1. Hg$_3$CdMgS$_5$ (space group R3m, rhombohedral), (10$\bar{1}$0)-plane biaxial strain: -1.5%: PBEsol volume 24.3 A^3/atom
2. PtLaSi$_3$ (space group Fmm2, orthorhombic): r²SCAN volume 18.4 A^3/atom
3. Ag2Ga2SSe3 (space group C2): PBEsol volume 23.3 A^3/atom
4. Mg$_2$SrAs$_2$ (space group C2/m, monoclinic): PET-OMAD-S (machine-learned potential) volume 24.5 A^3/atom
5. Nb$_2$SrKO$_6$ (space group P4/mmm, tetragonal): HSE06 volume 12.8 A^3/atom
6. CdNa$_3$H$_5$ (space group I4/mcm, tetragonal): r²SCAN volume 13.6 A^3/atom
7. Cd3SnS3Te (space group R3m): PBEsol volume 27.5 A^3/atom
8. Cs3RbLi2P2 (space group Pm): PET-OMAD-S (machine-learned potential) volume 33.0 A^3/atom